Simulation summary

an optimally tuned hybrid (PBE-based) gives chalcopyrite As2MgSn a tuned fraction of short-range exact exchange of 27.0 % and a spread of the WF selected for tuning of 3.14 Å².